Crystal, Symmetry, Theory, Calculated smallest direct gap [eV]
AlCuSSe, C2/m, HSE06 hybrid DFT, 2.011